First-principles data

r2SCAN predicts that cubic strontium tin sulfide Sr6SnS8 [Fm-3m, no. 225] (remark: without LO-TO splitting) has a highest phonon wavenumber at q = 0 (without LO–TO splitting) of 264 1/cm.
PET-OMAD-S (machine-learned potential) predicts that tetragonal ordered Mg0.5Zn0.5RhN [P4/mmm, no. 123] has a ΔEf of -0.10 eV atom⁻¹.